Compound & Symmetry & System & Functional & Photon energy at which the absorption coefficient reaches 10 μm⁻¹ [eV] & Optical reflectance for 589 nm light [%] & Refractive index at 589 nm & k (589 nm) & Refractive index at 193 nm & k (193 nm) & lab value \\
\hline
chalcopyrite AgAlSe$_{2}$ & - & - & r2SCAN & 3.297 & 21.80 & 2.747 & 0.105 & 2.488 & 1.620 & refractive index 2.47 (chalcopyrite) \\
Rb2InBiBr6 & Fm-3m & on the lattice of Rb2InBiI6 & GW (G0W0 from r2SCAN) & 3.625 & 10.09 & 1.931 & 0.000 & 1.128 & 0.781 & - \\
tetragonal SrCuSeF & P4/nmm, tetragonal & biaxial ε$_{∥}$ = -0.75%, (001) plane & MS2 & 2.882 & 21.67 & 2.734 & 0.136 & 2.773 & 1.767 & - \\
tetragonal KAlSe$_{2}$ & I4/mcm, tetragonal & - & B3LYP & 5.075 & 13.73 & 2.177 & 0.000 & 3.242 & 1.592 & - \\
tetragonal Ba$_{2}$ZnF$_{6}$ & I4/mmm, tetragonal & - & HSE06 & 8.617 & 4.230 & 1.518 & 0.000 & 1.621 & 0.000 & - \\
orthorhombic In$_{2}$AlBN$_{4}$ & Amm2, orthorhombic & - & r2SCAN & 2.604 & 21.70 & 2.716 & 0.257 & 2.256 & 1.205 & - \\
rhombohedral Al$_{4}$Si$_{3}$GeO$_{14}$ & R$\bar{3}$m, rhombohedral & fixed Sc$_{4}$Si$_{3}$GeO$_{14}$ cell & GW (G0W0 from PBE) & 5.665 & 8.760 & 1.841 & 0.000 & 2.146 & 0.309 & - \\
cubic Ba$_{2}$MgSeO$_{6}$ & Fm$\bar{3}$m, cubic & - & PBEsol & 5.513 & 14.72 & 2.221 & 0.206 & 2.452 & 0.463 & - \\